Simulation summary

compound  case  theory  result
second transition state in the aqueous cleavage of the In-O bond of In(OH)2(H2O)-OGa(OH)2(H2O) (a cluster model of an oxide of In, Ga, Zn or Sn, such as IGZO or ITO) by HF2⁻  3 further explicit waters, etchant at 1 mol/L, a path on which the metal first binds the new group; at this point: In-F forms  ωB97M-V/SMD//B3LYP-D4  In-O Wiberg bond order (bond to the leaving group) 0.37; intrinsic atomic orbital charge on the central In 1.60 e; intrinsic atomic orbital charge on the leaving O -0.88 e; In-F Wiberg bond order (forming bond) 0.07
second intermediate in the aqueous cleavage of the In-O bond of In(OH)2(H2O)-OIn(OH)2(H2O) (a cluster model of In2O3) by NH2OH (by its O)  3 further explicit waters, etchant at 1 mol/L, a path on which the metal first binds the new group; at this point: with the bond whole and a new group other than water on the metal  ωB97M-V/SMD//B3LYP-D4  In-O Wiberg bond order (bond to the leaving group) 0.34; intrinsic atomic orbital charge on the central In 1.53 e; intrinsic atomic orbital charge on the leaving O -0.91 e